We ran r2SCAN on BaPd$_5$Si$_2$ (Immm, no. 71) and found that its K$_0$ is 95 GPa.
We ran r2SCAN on Rb$_2$LiYF$_6$ (Fm$\bar{3}$m, no. 225) and found that its K$_0$ is 44 GPa.
We ran r²SCAN+rVV10 on SrLaPd (Cmcm) and found that its K$_0$ is 30 GPa.
When C$_6$H$_4$N$_2$S$_4$ (P2$_1$/c, no. 14) is calculated with r²SCAN+rVV10, the K$_0$ is 13 GPa.
When Zr$_4$AsTe$_5$ (C2/m, no. 12) is calculated with r²SCAN+rVV10, the K$_0$ is 57 GPa.
We ran r2SCAN on Rh$_3$Sb$_2$ (P$\bar{6}$m2, no. 187) and found that its K$_0$ is 153 GPa.
We ran LDA on Ni$_3$B (Pnma, no. 62) and found that its K$_0$ is 278 GPa.
When Ag$_2$MgGeO$_4$ (I$\bar{4}$, no. 82) is calculated with r2SCAN, the K$_0$ is 103 GPa.